First-principles data

monoclinic Ca11 Co8 Cu1 Ge12 O48 (space group C2, No. 5) by r2SCAN+U -> shear modulus 81 GPa, Young's modulus 205 GPa
holmium dititanate pyrochlore by DFT-HSE06 (remark: 4f levels left out) -> theoretical least direct gap 4.55 eV
spinel silver orthomolybdate by DFT-r2SCAN -> shear modulus 11 GPa, Young's modulus 32 GPa
tetragonal K1 Se2 (space group I4/mcm, No. 140) by a learned potential, on slabs that it relaxed and DFT didn't -> mean surface energy of the equilibrium shape, from slabs that a learned potential relaxed and DFT didn't 0.08 J/m², share of the equilibrium shape on its main form of face, from slabs that a learned potential relaxed and DFT didn't 94 %, flatness of the equilibrium shape, from slabs that a learned potential relaxed and DFT didn't 1, elongation of the equilibrium shape, from slabs that a learned potential relaxed and DFT didn't 2.28, sphericity of the equilibrium shape, from slabs that a learned potential relaxed and DFT didn't 0.85
tetragonal In5 Te2 Zr2 (space group I4/mmm, No. 139), spin-restricted by r2SCAN+rVV10 -> density 7.41 g/cm³, cohesive energy 3.74 eV/atom, states at Fermi level 0.356 per eV per atom
CoVO4 (space group I41md) by r2SCAN+U -> net moment 0.00 μB per atom
hexagonal B3 Ir2 (space group P6_3/mmc, No. 194) by DFT-r2SCAN -> density 13.63 g/cm³, energy above competing phases 64 meV/atom, cohesive energy 6.69 eV/atom, states at Fermi level 0.21 per eV per atom
CoRuTe4 (space group P21/c) by DFT-r2SCAN -> net moment 0.16 μB per atom